Relaxed structures from a DFT study of a neutral S atom on Si's site in H-covered Si(001)-2×1, strained by −1.5% in its plane

They can include metastable forms and reference structures, such as a clean host or a free molecule. Learned potentials proposed many of the starting structures, and made any amorphous part.

A slab (H48SSi223), relaxed in r2SCAN+rVV10 with the first 64 atoms held:
272
Lattice="15.1441 0 0 0 15.1441 0 0 0 32.5" pbc="T T F"
H 1.122 1.893 6
H 2.664 1.893 6
H 4.908 1.893 6
H 6.45 1.893 6
H 8.694 1.893 6
H 10.236 1.893 6
H 12.48 1.893 6
H 14.022 1.893 6
H 1.122 5.679 6
H 2.664 5.679 6
H 4.908 5.679 6
H 6.45 5.679 6
H 8.694 5.679 6
H 10.236 5.679 6
H 12.48 5.679 6
H 14.022 5.679 6
H 1.122 9.465 6
H 2.664 9.465 6
H 4.908 9.465 6
H 6.45 9.465 6
H 8.694 9.465 6
H 10.236 9.465 6
H 12.48 9.465 6
H 14.022 9.465 6
H 1.122 13.251 6
H 2.664 13.251 6
H 4.908 13.251 6
H 6.45 13.251 6
H 8.694 13.251 6
H 10.236 13.251 6
H 12.48 13.251 6
H 14.022 13.251 6
Si 0 1.893 6.98
Si 3.786 1.893 6.98
Si 7.572 1.893 6.98
Si 11.358 1.893 6.98
Si 0 5.679 6.98
Si 3.786 5.679 6.98
Si 7.572 5.679 6.98
Si 11.358 5.679 6.98
Si 0 9.465 6.98
Si 3.786 9.465 6.98
Si 7.572 9.465 6.98
Si 11.358 9.465 6.98
Si 0 13.251 6.98
Si 3.786 13.251 6.98
Si 7.572 13.251 6.98
Si 11.358 13.251 6.98
Si 0 0 8.354
Si 3.786 0 8.354
Si 7.572 0 8.354
Si 11.358 0 8.354
Si 0 3.786 8.354
Si 3.786 3.786 8.354
Si 7.572 3.786 8.354
Si 11.358 3.786 8.354
Si 0 7.572 8.354
Si 3.786 7.572 8.354
Si 7.572 7.572 8.354
Si 11.358 7.572 8.354
Si 0 11.358 8.354
Si 3.786 11.358 8.354
Si 7.572 11.358 8.354
Si 11.358 11.358 8.354
Si 1.893 0.002 9.726
Si 5.677 -0.001 9.729
Si 9.465 -0.001 9.722
Si 1.893 3.787 9.725
Si 5.679 3.786 9.729
Si 9.464 3.786 9.723
Si 13.251 3.786 9.729
Si 1.893 7.572 9.725
Si 5.679 7.573 9.729
Si 9.464 7.572 9.723
Si 13.251 7.572 9.729
Si 1.893 11.355 9.726
Si 5.677 11.359 9.729
Si 9.464 11.359 9.722
Si 13.253 11.362 9.726
Si 13.254 15.14 9.725
Si 1.896 1.897 11.101
Si 5.677 1.892 11.103
Si 9.467 1.891 11.091
Si 13.258 1.887 11.096
Si 1.893 5.679 11.099
Si 5.679 5.679 11.105
Si 9.464 5.679 11.093
Si 13.248 5.679 11.107
Si 1.895 9.462 11.101
Si 5.676 9.467 11.103
Si 9.465 9.467 11.091
Si 13.256 9.47 11.097
Si 1.888 13.251 11.094
Si 5.674 13.252 11.106
Si 9.461 13.251 11.094
Si 13.247 13.251 11.106
Si 0.006 1.895 12.476
Si 3.784 1.9 12.482
Si 7.576 1.889 12.466
Si 11.361 1.884 12.457
Si 0.004 5.68 12.477
Si 3.782 5.68 12.479
Si 7.577 5.679 12.474
Si 11.347 5.678 12.475
Si 0.005 9.464 12.476
Si 3.784 9.46 12.483
Si 7.575 9.469 12.467
Si 11.358 9.472 12.459
Si 0.002 13.252 12.475
Si 3.773 13.251 12.473
Si 7.573 13.251 12.472
Si 11.345 13.251 12.475
Si 0.002 0.001 13.849
Si 3.766 0.001 13.848
Si 7.575 0.001 13.847
Si 11.339 0.001 13.846
Si 7.583 3.779 13.84
Si 11.355 3.773 13.831
Si 7.581 7.579 13.841
Si 11.352 7.582 13.835
Si 0.002 11.358 13.85
Si 3.765 11.359 13.85
Si 7.574 11.358 13.847
Si 11.338 11.356 13.847
Si 0.009 3.787 13.854
Si 3.784 3.798 13.866
Si 0.008 7.572 13.854
Si 3.782 7.561 13.866
Si 1.883 0.002 15.247
Si 9.455 0 15.243
Si 13.24 0.002 15.2
Si 5.701 3.784 15.218
Si 9.472 3.759 15.211
Si 13.243 3.787 15.202
Si 5.699 7.575 15.217
Si 9.468 7.594 15.217
Si 13.243 7.572 15.203
Si 1.883 11.359 15.247
Si 5.669 11.361 15.199
Si 9.453 11.357 15.245
Si 13.24 11.358 15.2
Si 5.669 15.142 15.199
Si 1.894 3.79 15.252
Si 1.892 7.573 15.251
Si 9.589 5.673 16.481
Si 1.878 1.895 16.632
Si 5.659 1.888 16.567
Si 9.45 1.895 16.622
Si 13.237 1.894 16.566
Si 1.899 5.682 16.635
Si 5.63 5.678 16.565
Si 13.237 5.679 16.567
Si 1.877 9.467 16.633
Si 5.659 9.47 16.567
Si 9.447 9.462 16.625
Si 13.236 9.465 16.566
Si 1.879 13.252 16.63
Si 5.664 13.252 16.568
Si 9.45 13.251 16.626
Si 13.237 13.252 16.564
Si 3.8 1.896 17.978
Si 7.52 1.919 17.96
Si 11.373 1.897 17.968
Si 15.094 1.895 17.975
Si 3.812 5.683 18.008
S 7.5 5.681 18.018
Si 11.375 5.68 17.966
Si 15.105 5.681 17.974
Si 7.517 9.442 17.964
Si 3.8 9.467 17.978
Si 11.371 9.464 17.969
Si 15.094 9.466 17.976
Si 3.802 13.253 17.974
Si 7.523 13.253 17.971
Si 11.374 13.253 17.968
Si 15.096 13.253 17.972
Si 7.504 0.02 19.345
Si 11.386 0.003 19.341
Si 15.078 0.002 19.347
Si 11.383 3.792 19.343
Si 15.073 3.789 19.349
Si 11.381 7.569 19.343
Si 15.071 7.572 19.349
Si 7.5 11.344 19.348
Si 11.385 11.358 19.341
Si 15.077 11.359 19.347
Si 3.812 0.003 19.35
Si 7.469 3.744 19.416
Si 3.798 3.783 19.362
Si 3.798 7.581 19.365
Si 7.465 7.622 19.426
Si 3.811 11.361 19.351
Si 1.871 0.004 20.631
Si 9.444 0.006 20.618
Si 1.859 3.787 20.641
Si 9.445 3.812 20.62
Si 1.857 7.578 20.642
Si 9.443 7.553 20.622
Si 1.87 11.359 20.631
Si 9.443 11.357 20.619
Si 5.657 0.009 20.814
Si 13.229 0.003 20.808
Si 5.626 3.798 20.839
Si 13.224 3.791 20.812
Si 5.623 7.572 20.846
Si 13.223 7.571 20.812
Si 5.655 11.356 20.817
Si 13.228 11.359 20.808
Si 1.866 1.893 21.979
Si 9.425 1.903 21.951
Si 1.864 5.682 21.98
Si 9.442 5.682 21.983
Si 1.863 9.472 21.98
Si 9.426 9.461 21.952
Si 1.867 13.253 21.969
Si 9.437 13.254 21.958
Si 5.646 1.894 22.234
Si 13.225 1.895 22.216
Si 13.224 5.681 22.223
Si 5.643 9.474 22.239
Si 13.224 9.466 22.216
Si 5.65 13.255 22.22
Si 13.224 13.253 22.214
Si 5.637 5.683 22.252
Si 0.07 1.894 23.48
Si 3.65 1.893 23.493
Si 7.647 1.9 23.473
Si 11.223 1.9 23.458
Si 0.07 5.682 23.484
Si 3.643 5.682 23.502
Si 7.646 5.682 23.485
Si 11.234 5.681 23.486
Si 0.068 9.472 23.482
Si 3.647 9.472 23.496
Si 7.648 9.465 23.473
Si 11.224 9.462 23.46
Si 0.071 13.255 23.471
Si 3.653 13.253 23.479
Si 7.648 13.254 23.468
Si 11.228 13.254 23.464
Si 0.656 -0.001 24.72
Si 8.24 0.004 24.708
Si 10.638 0.005 24.702
Si 0.655 3.786 24.726
Si 3.053 3.784 24.737
Si 8.241 3.787 24.723
Si 10.64 3.783 24.718
Si 0.653 7.578 24.726
Si 3.051 7.58 24.738
Si 8.242 7.577 24.723
Si 10.641 7.578 24.719
Si 0.654 11.367 24.723
Si 3.052 11.368 24.73
Si 8.242 11.361 24.709
Si 10.64 11.358 24.703
Si 3.055 15.141 24.727
H 7.682 0.007 26.092
H 11.202 0.013 26.084
H 0.091 3.785 26.107
H 3.609 3.783 26.122
H 7.68 3.785 26.106
H 11.203 3.771 26.101
H 0.088 7.578 26.108
H 3.607 7.58 26.123
H 7.681 7.579 26.106
H 11.204 7.588 26.101
H 0.086 11.375 26.104
H 3.611 11.372 26.114
H 7.683 11.359 26.093
H 11.203 11.35 26.085
H 0.092 15.138 26.102
H 3.613 15.135 26.112

A slab (H48SSi223), relaxed in r2SCAN+rVV10 with the first 64 atoms held:
272
Lattice="15.1441 0 0 0 15.1441 0 0 0 32.5" pbc="T T F"
H 1.122 1.893 6
H 2.664 1.893 6
H 4.908 1.893 6
H 6.45 1.893 6
H 8.694 1.893 6
H 10.236 1.893 6
H 12.48 1.893 6
H 14.022 1.893 6
H 1.122 5.679 6
H 2.664 5.679 6
H 4.908 5.679 6
H 6.45 5.679 6
H 8.694 5.679 6
H 10.236 5.679 6
H 12.48 5.679 6
H 14.022 5.679 6
H 1.122 9.465 6
H 2.664 9.465 6
H 4.908 9.465 6
H 6.45 9.465 6
H 8.694 9.465 6
H 10.236 9.465 6
H 12.48 9.465 6
H 14.022 9.465 6
H 1.122 13.251 6
H 2.664 13.251 6
H 4.908 13.251 6
H 6.45 13.251 6
H 8.694 13.251 6
H 10.236 13.251 6
H 12.48 13.251 6
H 14.022 13.251 6
Si 0 1.893 6.98
Si 3.786 1.893 6.98
Si 7.572 1.893 6.98
Si 11.358 1.893 6.98
Si 0 5.679 6.98
Si 3.786 5.679 6.98
Si 7.572 5.679 6.98
Si 11.358 5.679 6.98
Si 0 9.465 6.98
Si 3.786 9.465 6.98
Si 7.572 9.465 6.98
Si 11.358 9.465 6.98
Si 0 13.251 6.98
Si 3.786 13.251 6.98
Si 7.572 13.251 6.98
Si 11.358 13.251 6.98
Si 0 0 8.354
Si 3.786 0 8.354
Si 7.572 0 8.354
Si 11.358 0 8.354
Si 0 3.786 8.354
Si 3.786 3.786 8.354
Si 7.572 3.786 8.354
Si 11.358 3.786 8.354
Si 0 7.572 8.354
Si 3.786 7.572 8.354
Si 7.572 7.572 8.354
Si 11.358 7.572 8.354
Si 0 11.358 8.354
Si 3.786 11.358 8.354
Si 7.572 11.358 8.354
Si 11.358 11.358 8.354
Si 1.894 0 9.723
Si 5.682 0.001 9.732
Si 9.465 -0.001 9.725
Si 13.252 0 9.73
Si 1.894 3.784 9.722
Si 5.681 3.783 9.728
Si 9.462 3.788 9.73
Si 13.252 3.786 9.73
Si 1.893 7.572 9.724
Si 5.675 7.573 9.72
Si 9.468 7.571 9.719
Si 13.251 7.571 9.731
Si 1.894 11.361 9.721
Si 5.68 11.366 9.725
Si 9.462 11.354 9.732
Si 13.251 11.357 9.731
Si 1.899 1.892 11.094
Si 5.688 1.896 11.111
Si 9.474 1.895 11.099
Si 13.257 1.893 11.107
Si 1.887 5.677 11.091
Si 5.656 5.685 11.092
Si 9.476 5.693 11.099
Si 13.252 5.679 11.108
Si 9.472 9.448 11.101
Si 1.885 9.468 11.091
Si 5.651 9.465 11.087
Si 13.25 9.462 11.109
Si 9.473 13.248 11.099
Si 1.899 13.252 11.095
Si 5.687 13.25 11.111
Si 13.257 13.25 11.107
Si 7.557 5.632 12.408
Si 7.547 9.516 12.404
Si 0.015 1.892 12.475
Si 3.787 1.892 12.475
Si 7.591 1.911 12.478
Si 11.361 1.893 12.479
Si 0.009 5.678 12.477
Si 3.771 5.674 12.47
Si 11.356 5.681 12.481
Si 0.006 9.463 12.477
Si 3.77 9.472 12.468
Si 11.355 9.46 12.483
Si 7.589 13.234 12.478
Si 11.36 13.25 12.479
Si 0.015 13.251 12.475
Si 3.786 13.253 12.476
Si 0.021 3.784 13.849
Si 3.784 3.784 13.849
Si 0.031 7.57 13.849
Si 3.799 7.574 13.826
S 7.571 7.574 13.798
Si 0.021 11.358 13.849
Si 3.785 11.36 13.85
Si 0.023 -0.001 13.851
Si 3.787 0 13.853
Si 7.599 0 13.854
Si 11.36 -0.001 13.854
Si 7.597 3.81 13.867
Si 11.357 3.786 13.854
Si 11.354 7.57 13.857
Si 7.594 11.335 13.865
Si 11.357 11.357 13.854
Si 1.906 -0.001 15.249
Si 5.694 0 15.202
Si 13.265 -0.001 15.206
Si 1.905 3.784 15.247
Si 5.69 3.779 15.203
Si 13.265 3.784 15.205
Si 1.927 7.572 15.245
Si 5.654 7.576 15.224
Si 13.262 7.571 15.204
Si 1.904 11.359 15.246
Si 5.689 11.365 15.205
Si 13.265 11.357 15.205
Si 9.481 3.785 15.26
Si 9.48 11.355 15.257
Si 9.481 15.141 15.253
Si 9.61 7.562 15.388
Si 1.911 1.892 16.633
Si 5.7 1.889 16.573
Si 9.485 1.889 16.638
Si 13.268 1.892 16.571
Si 1.921 5.679 16.627
Si 5.73 5.673 16.557
Si 13.27 5.678 16.568
Si 1.919 9.465 16.627
Si 5.725 9.474 16.561
Si 13.268 9.464 16.568
Si 9.483 13.249 16.637
Si 13.268 13.249 16.571
Si 1.91 13.251 16.632
Si 5.698 13.254 16.573
Si 9.5 5.651 16.667
Si 9.495 9.481 16.659
Si 3.838 1.892 17.976
Si 7.561 1.891 17.979
Si 11.413 1.891 17.981
Si 15.13 1.892 17.976
Si 3.855 5.687 17.959
Si 7.569 5.668 17.986
Si 11.427 5.666 17.992
Si 15.136 5.677 17.971
Si 3.85 9.457 17.962
Si 7.566 9.471 17.984
Si 11.421 9.473 17.987
Si 15.134 9.464 17.971
Si 7.559 13.249 17.979
Si 11.411 13.248 17.98
Si 15.13 13.249 17.976
Si 3.837 13.251 17.975
Si 3.867 3.79 19.344
Si 3.865 7.571 19.344
Si 7.55 7.57 19.35
Si 11.429 7.571 19.349
Si 15.12 7.571 19.346
Si 3.864 11.354 19.344
Si 3.856 -0.001 19.352
Si 7.552 3.778 19.361
Si 11.444 3.776 19.368
Si 15.122 3.785 19.35
Si 7.549 11.361 19.359
Si 11.439 11.363 19.366
Si 15.121 11.356 19.35
Si 7.548 15.142 19.355
Si 11.429 15.142 19.354
Si 15.118 15.143 19.352
Si 1.916 -0.001 20.63
Si 1.923 3.787 20.624
Si 9.496 3.781 20.635
Si 1.92 7.571 20.622
Si 9.491 7.57 20.631
Si 1.921 11.355 20.625
Si 9.493 11.359 20.635
Si 9.49 15.142 20.633
Si 5.702 -0.001 20.818
Si 5.705 3.783 20.82
Si 13.286 3.776 20.83
Si 5.707 7.57 20.816
Si 13.275 7.571 20.816
Si 5.703 11.358 20.82
Si 13.283 11.362 20.828
Si 13.275 15.142 20.822
Si 1.921 1.893 21.968
Si 9.494 1.889 21.975
Si 1.92 5.679 21.965
Si 9.491 5.677 21.97
Si 1.921 9.462 21.965
Si 9.49 9.464 21.971
Si 1.92 13.249 21.969
Si 9.492 13.251 21.975
Si 5.705 1.891 22.227
Si 13.284 1.886 22.236
Si 5.707 5.677 22.225
Si 13.278 5.678 22.225
Si 5.706 9.463 22.224
Si 13.278 9.463 22.226
Si 5.705 13.25 22.226
Si 13.283 13.253 22.234
Si 0.136 1.888 23.484
Si 3.71 1.891 23.477
Si 7.702 1.89 23.48
Si 11.284 1.889 23.483
Si 0.131 5.679 23.474
Si 3.709 5.678 23.474
Si 7.702 5.677 23.478
Si 11.281 5.677 23.478
Si 0.132 9.463 23.474
Si 3.71 9.462 23.474
Si 7.701 9.464 23.478
Si 11.281 9.463 23.477
Si 3.71 13.249 23.477
Si 0.135 13.252 23.484
Si 7.701 13.251 23.48
Si 11.283 13.25 23.482
Si 0.721 3.787 24.719
Si 3.12 3.786 24.718
Si 8.292 3.784 24.721
Si 10.692 3.785 24.721
Si 0.722 7.571 24.718
Si 3.121 7.57 24.718
Si 8.291 7.57 24.721
Si 10.69 7.57 24.721
Si 0.723 11.354 24.719
Si 3.122 11.355 24.718
Si 8.291 11.357 24.721
Si 10.691 11.356 24.721
Si 0.73 15.142 24.729
Si 3.127 15.142 24.722
Si 8.291 15.143 24.725
Si 10.691 15.141 24.726
H 3.695 -0.001 26.102
H 7.73 -0.001 26.108
H 0.162 3.792 26.104
H 3.682 3.789 26.101
H 7.732 3.785 26.105
H 11.251 3.788 26.106
H 0.161 7.571 26.101
H 3.683 7.57 26.101
H 7.731 7.57 26.104
H 11.25 7.571 26.104
H 0.164 11.35 26.103
H 3.684 11.352 26.101
H 7.731 11.356 26.105
H 11.25 11.352 26.105
H 0.17 15.141 26.112
H 11.249 15.14 26.111

A slab (H47SSi223, net moment 0.9 μB), relaxed in r2SCAN+rVV10 with the first 64 atoms held:
271
Lattice="15.1441 0 0 0 15.1441 0 0 0 32.5" pbc="T T F"
H 1.122 1.893 6
H 2.664 1.893 6
H 4.908 1.893 6
H 6.45 1.893 6
H 8.694 1.893 6
H 10.236 1.893 6
H 12.48 1.893 6
H 14.022 1.893 6
H 1.122 5.679 6
H 2.664 5.679 6
H 4.908 5.679 6
H 6.45 5.679 6
H 8.694 5.679 6
H 10.236 5.679 6
H 12.48 5.679 6
H 14.022 5.679 6
H 1.122 9.465 6
H 2.664 9.465 6
H 4.908 9.465 6
H 6.45 9.465 6
H 8.694 9.465 6
H 10.236 9.465 6
H 12.48 9.465 6
H 14.022 9.465 6
H 1.122 13.251 6
H 2.664 13.251 6
H 4.908 13.251 6
H 6.45 13.251 6
H 8.694 13.251 6
H 10.236 13.251 6
H 12.48 13.251 6
H 14.022 13.251 6
Si 0 1.893 6.98
Si 3.786 1.893 6.98
Si 7.572 1.893 6.98
Si 11.358 1.893 6.98
Si 0 5.679 6.98
Si 3.786 5.679 6.98
Si 7.572 5.679 6.98
Si 11.358 5.679 6.98
Si 0 9.465 6.98
Si 3.786 9.465 6.98
Si 7.572 9.465 6.98
Si 11.358 9.465 6.98
Si 0 13.251 6.98
Si 3.786 13.251 6.98
Si 7.572 13.251 6.98
Si 11.358 13.251 6.98
Si 0 0 8.354
Si 3.786 0 8.354
Si 7.572 0 8.354
Si 11.358 0 8.354
Si 0 3.786 8.354
Si 3.786 3.786 8.354
Si 7.572 3.786 8.354
Si 11.358 3.786 8.354
Si 0 7.572 8.354
Si 3.786 7.572 8.354
Si 7.572 7.572 8.354
Si 11.358 7.572 8.354
Si 0 11.358 8.354
Si 3.786 11.358 8.354
Si 7.572 11.358 8.354
Si 11.358 11.358 8.354
Si 1.893 0 9.722
Si 5.679 0 9.729
Si 9.465 0 9.723
Si 13.251 0 9.728
Si 1.893 3.786 9.722
Si 5.679 3.786 9.729
Si 9.465 3.786 9.723
Si 13.251 3.786 9.728
Si 1.893 7.572 9.723
Si 5.679 7.572 9.729
Si 9.465 7.572 9.723
Si 13.251 7.572 9.729
Si 1.893 11.358 9.722
Si 5.679 11.358 9.729
Si 9.465 11.358 9.723
Si 13.251 11.359 9.729
Si 1.894 1.892 11.093
Si 5.678 1.892 11.106
Si 9.465 1.893 11.094
Si 13.251 1.893 11.105
Si 1.893 5.678 11.094
Si 5.678 5.679 11.106
Si 9.465 5.679 11.094
Si 13.252 5.678 11.106
Si 1.893 9.466 11.094
Si 5.678 9.465 11.106
Si 9.465 9.465 11.094
Si 13.251 9.466 11.106
Si 1.894 13.251 11.093
Si 5.679 13.251 11.105
Si 9.465 13.251 11.094
Si 13.252 13.253 11.106
Si 0.008 1.893 12.471
Si 3.778 1.892 12.474
Si 7.578 1.892 12.473
Si 11.351 1.892 12.474
Si 0.008 5.678 12.474
Si 3.778 5.678 12.474
Si 7.578 5.679 12.473
Si 11.352 5.677 12.473
Si 0.007 9.467 12.474
Si 3.778 9.466 12.474
Si 7.578 9.466 12.473
Si 11.352 9.465 12.474
Si 0.008 13.253 12.472
Si 3.779 13.251 12.473
Si 7.578 13.252 12.473
Si 11.351 13.252 12.474
Si 0.015 0.002 13.846
Si 3.772 -0.001 13.848
Si 7.582 0 13.849
Si 11.348 0 13.849
Si 0.013 3.783 13.846
Si 3.773 3.784 13.848
Si 7.582 3.785 13.847
Si 11.348 3.784 13.848
Si 0.012 7.573 13.846
Si 3.773 7.572 13.847
Si 7.582 7.572 13.847
Si 11.349 7.571 13.846
Si 0.012 11.362 13.846
Si 3.773 11.359 13.848
Si 7.582 11.359 13.847
Si 11.348 11.359 13.847
Si 1.893 0.002 15.25
Si 5.676 -0.001 15.199
Si 9.464 0 15.246
Si 13.256 -0.001 15.197
Si 1.892 3.783 15.247
Si 5.678 3.783 15.199
Si 9.464 3.783 15.243
Si 13.254 3.781 15.198
Si 1.892 7.573 15.246
Si 5.677 7.572 15.198
Si 9.466 7.571 15.241
Si 13.253 7.571 15.198
Si 1.891 11.362 15.246
Si 5.678 11.361 15.199
Si 9.464 11.36 15.243
Si 13.253 11.362 15.198
Si 1.895 1.893 16.637
Si 5.675 1.891 16.567
Si 9.465 1.893 16.631
Si 13.256 1.888 16.565
Si 1.891 5.678 16.628
Si 5.676 5.678 16.562
Si 9.465 5.677 16.623
Si 13.256 5.675 16.561
Si 1.891 9.469 16.628
Si 5.675 9.466 16.562
Si 9.465 9.465 16.622
Si 13.257 9.467 16.56
Si 1.892 13.252 16.634
Si 5.674 13.253 16.567
Si 9.463 13.251 16.63
Si 13.255 13.254 16.567
Si 3.822 1.897 17.982
Si 7.535 1.887 17.971
Si 11.395 1.884 17.968
Si 15.112 1.89 17.978
Si 3.816 5.678 17.969
Si 7.538 5.674 17.963
Si 11.395 5.672 17.96
Si 15.112 5.675 17.974
Si 3.816 9.472 17.969
Si 7.537 9.467 17.962
Si 11.395 9.471 17.958
Si 15.111 9.465 17.974
Si 15.111 13.248 17.979
Si 3.817 13.255 17.978
Si 7.535 13.254 17.971
Si 11.393 13.259 17.969
Si 7.517 3.783 19.341
Si 11.419 3.778 19.334
Si 3.822 7.576 19.335
Si 7.518 7.571 19.33
Si 11.421 7.572 19.319
Si 15.1 7.57 19.346
Si 7.514 11.357 19.339
Si 11.415 11.363 19.335
Si 3.832 0.002 19.356
Si 11.402 0 19.356
Si 3.838 3.796 19.357
Si 15.098 3.784 19.352
Si 3.834 11.359 19.352
Si 15.096 11.354 19.354
Si 7.522 15.143 19.355
Si 15.094 15.142 19.354
Si 1.891 0 20.634
Si 1.894 3.787 20.635
Si 9.468 3.751 20.595
Si 1.893 7.572 20.631
Si 9.477 7.571 20.581
Si 1.893 11.359 20.634
Si 9.464 11.384 20.597
Si 9.461 15.142 20.64
Si 5.678 0.001 20.823
Si 5.69 3.793 20.831
Si 13.251 3.781 20.817
Si 5.668 7.576 20.793
Si 13.248 7.571 20.807
Si 5.685 11.356 20.823
Si 13.246 11.356 20.821
Si 13.247 15.142 20.822
Si 9.495 5.663 21.889
Si 9.481 9.476 21.897
Si 1.89 1.894 21.975
Si 9.463 1.893 21.982
Si 1.895 5.681 21.974
Si 1.891 9.464 21.973
Si 9.46 13.245 21.977
Si 1.89 13.252 21.975
Si 5.675 1.897 22.233
Si 13.25 1.891 22.231
Si 5.667 5.71 22.228
Si 13.257 5.685 22.219
Si 5.657 9.444 22.22
Si 13.249 9.453 22.225
Si 5.672 13.248 22.231
Si 13.248 13.248 22.232
Si 11.233 5.644 23.445
Si 7.726 5.671 23.38
Si 7.703 9.476 23.383
Si 11.224 9.487 23.449
Si 0.101 1.894 23.485
Si 3.678 1.891 23.484
Si 7.669 1.913 23.486
Si 11.255 1.885 23.488
Si 0.104 5.681 23.484
Si 3.677 5.682 23.496
Si 0.1 9.465 23.485
Si 3.674 9.46 23.494
Si 7.668 13.231 23.482
Si 11.25 13.248 23.485
Si 0.101 13.252 23.484
Si 3.677 13.252 23.484
S 8.24 7.561 24.588
Si 10.554 7.558 24.59
Si 0.69 0.001 24.728
Si 3.089 -0.001 24.729
Si 0.691 3.787 24.727
Si 3.091 3.782 24.73
Si 8.264 3.828 24.728
Si 10.657 3.78 24.727
Si 0.685 7.573 24.731
Si 3.083 7.572 24.741
Si 8.255 11.318 24.729
Si 0.69 11.359 24.726
Si 3.09 11.36 24.729
Si 10.648 11.356 24.726
Si 8.26 15.142 24.726
Si 10.657 15.138 24.729
H 0.13 0.001 26.112
H 3.65 -0.001 26.113
H 7.703 -0.001 26.112
H 0.132 3.794 26.111
H 3.648 3.782 26.115
H 11.226 3.826 26.106
H 7.668 3.876 26.095
H 0.119 7.574 26.113
H 3.641 7.57 26.126
H 10.82 7.564 26.054
H 7.661 11.281 26.097
H 11.215 11.313 26.106
H 0.131 11.355 26.111
H 3.647 11.357 26.115
H 11.217 15.135 26.113
